Calculated properties

crystal  theory  smallest vertical gap to the next band up among states near the conduction band edge [eV]  minimum VB1–VB2 splitting over states near the VBM [eV]  energy separation between the CBM and the opposite-spin conduction band edge [eV]  energy separation between the VBM and the opposite-spin valence band edge [eV]
rhombohedral yttrium oxide fluoride  r2SCAN+rVV10  1.53  0.37  0.00  0.00